Simulation summary

- (102)-oriented TlAgS surface [Pbca, no. 61]: r²SCAN specific surface energy 0.24 J/m2
- Sc2TcCo [Fm-3m], (100) surface: r²SCAN+rVV10 specific surface energy 1.82 J/m2
- (31-2)-oriented AgCu2Sc3Se6 surface [C2/m, no. 12]: r²SCAN specific surface energy 0.38 J/m2
- Cu2CdBS3Br [Pmn21], (120) surface: r²SCAN specific surface energy 0.29 J/m2
- (210)-oriented phosphorus oxynitride surface [P41, no. 76]: r²SCAN specific surface energy 1.48 J/m2
- (100)-oriented rocksalt gallium telluride surface [Fm-3m, no. 225]: r²SCAN+rVV10 specific surface energy 0.39 J/m2
- SrFe4O7 [P312], (2-1-12) surface: r²SCAN (remark: perhaps lowered by a distortion) specific surface energy 1.16 J/m2
- L10 NiCu [P4/mmm], (101) surface: r²SCAN specific surface energy 1.81 J/m2